First-principles data

Calculations on a surface F atom (bonded to Si, and to Hf of the adsorbate; level with the adsorbate-free surface's top heavy atom) beside intact adsorbed HfCl4 on (0001)-oriented β-Si₃N₄ with 6.0 F per nm² and 6.0 NH per nm² (surface coverage 0.67 nm⁻²) with r²SCAN on r²SCAN+rVV10 geometries yield a net Bader charge of the fluorine atom in the ground state of -0.88 e and a Bader charge on F in the core-hole state, including the charge of the hole of -0.08 e.

Calculations on an F atom (bonded to W; one of 3 alike) of intact adsorbed WF6 on hydroxylated m-ZrO₂(1̄11) slab with 4.5 bridge-bonded OH per nm² of surface (surface coverage 0.75 nm⁻²) with r²SCAN on r²SCAN+rVV10 geometries (remark: a bond of the surface opens; less sure, as electrons probably drifted into a level that the hole pulls down) yield a Bader charge on F in the core-hole state, including the charge of the hole of 0.06 e and a number of electrons gained by the adsorbate on core-hole formation from Bader analysis, which overestimates the charge transfer of 0.35.